First-principles data

When ReNCl4 (I4) (uniaxially strained by +0.8% along [001]) is calculated with rev-vdW-DF2, the elastic strain energy is 0.246 meV/atom and the uniaxial normal stress (compression negative) is 0.514 GPa.

When RuFeNiAl (F-43m) (+1.6% uniaxial strain along [111]) is calculated with MACE-MPA-0 (machine-learned potential), the elastic strain energy is 2.825 meV/atom and the uniaxial normal stress (compression negative) is 4.347 GPa.